{"compound": "rutile MgF₂", "space_group": "#136", "system": "N_F", "method": "DD-RSH-CAM", "closest nitrogen–magnesium distance, charge state -1 [Å]": 1.94, "N displacement from the ideal lattice site, charge state -1 [Å]": 0.07, "closest nitrogen–magnesium distance, charge state -2 [Å]": 1.92, "N displacement from the ideal lattice site, charge state -2 [Å]": 0.32}